DFT results

NiAl (space group Pm-3m), Ru-O complex (substitutional Ru and off-center substitutional O on two Ni sites), CsCl prototype, 108-site cell, d_pair = 3.25 Å, d_sites = 2.86 Å, 2 host atoms neighboring both defects, O adjacent to 4 Al + 1 Ni; r2SCAN meta-GGA; shortest O-Al distance 1.94 Å; displacement of O off the lattice site 1.21 Å